First-principles data

- RuZnP [Pnma]: r2SCAN worst-axis ρ_0λ 33.7 ×10⁻¹⁶ Ω m²
- Ba6Au3P [P2_1/c]: r2SCAN worst-axis ρ_0λ 95.8 ×10⁻¹⁶ Ω m²
- Ba4PdZn3 [Pmm2]: r2SCAN worst-axis ρ_0λ 72.8 ×10⁻¹⁶ Ω m²
- Ti3Au4Al [I4/mmm]: r2SCAN worst-axis ρ_0λ 76.3 ×10⁻¹⁶ Ω m², spin polarization P of the electric current -23 %
- Ni5Rh5Pt2 [C2/m]: r2SCAN worst-axis ρ_0λ 10.8 ×10⁻¹⁶ Ω m², spin polarization P of the electric current 12 %
- Hf4GeC2As [P-6m2]: r2SCAN worst-axis ρ_0λ 48.7 ×10⁻¹⁶ Ω m²
- AuV2Te6 [C2/m]: r²SCAN+rVV10 worst-axis ρ_0λ 142 ×10⁻¹⁶ Ω m²
- Y6Rh5Ga [Immm]: r2SCAN worst-axis ρ_0λ 18.6 ×10⁻¹⁶ Ω m²
- Sc2NbCo2 [Immm]: r2SCAN worst-axis ρ_0λ 36.5 ×10⁻¹⁶ Ω m²
- Hf2S3 [R-3]: r2SCAN worst-axis ρ_0λ 88.4 ×10⁻¹⁶ Ω m²
- Ba2AuIn3Al4 [P-4m2]: r2SCAN worst-axis ρ_0λ 47.0 ×10⁻¹⁶ Ω m²
- Ca5YGa6 [Immm]: r2SCAN worst-axis ρ_0λ 18.5 ×10⁻¹⁶ Ω m²
- V2MoMn3 [P4/mmm]: r2SCAN worst-axis ρ_0λ 11.4 ×10⁻¹⁶ Ω m², spin polarization P of the electric current 14 %
- NbV2MoTe8 [Pmm2]: r²SCAN+rVV10 worst-axis ρ_0λ 190 ×10⁻¹⁶ Ω m², spin polarization P of the electric current 34 %
- Ag2MnSe3 [C2/c]: r2SCAN worst-axis ρ_0λ 118 ×10⁻¹⁶ Ω m², spin polarization P of the electric current 26 %
- MnPt4 [I4/m]: r2SCAN worst-axis ρ_0λ 16.0 ×10⁻¹⁶ Ω m²
- Pd2Zn2In [P4/mbm]: r2SCAN worst-axis ρ_0λ 11.3 ×10⁻¹⁶ Ω m²
- ErAu4 [I4/m]: r2SCAN worst-axis ρ_0λ 17.6 ×10⁻¹⁶ Ω m²
- La6Al2Sn [Immm]: r2SCAN worst-axis ρ_0λ 61.3 ×10⁻¹⁶ Ω m², spin polarization P of the electric current -1 %
- Y6C2SeS3 [C2/m]: r2SCAN worst-axis ρ_0λ 34.6 ×10⁻¹⁶ Ω m²
- ScPt [Cmcm]: r2SCAN worst-axis ρ_0λ 19.8 ×10⁻¹⁶ Ω m²
- Pd4Bi3 [I4/mmm]: r2SCAN worst-axis ρ_0λ 20.0 ×10⁻¹⁶ Ω m²
- Y3PdSn3 [C2/m]: r2SCAN worst-axis ρ_0λ 36.7 ×10⁻¹⁶ Ω m²
- Ti4CrCo3 [P4/mmm]: r2SCAN worst-axis ρ_0λ 26.7 ×10⁻¹⁶ Ω m², spin polarization P of the electric current 32 %